Computed values

## SiO2(101) surface in the α-cristobalite phase with a silanol number of 4.9 OH/nm² (single silanols), etch step (*O)SiF3 + H2O(g) → *OH + SiF3(OH)(g) (H2O breaking the last Si-O back bond), simulation box with 1.63 nm² in-plane area
r²SCAN+rVV10 results
position of the slab's highest filled level prior to reaction, with the vacuum level set to zero: -8.28 eV
position of the slab's lowest empty level prior to reaction, with the vacuum level set to zero: -1.60 eV
Δμ_z per cell (TS − initial surface, z pointing out of the surface): -0.33 e Å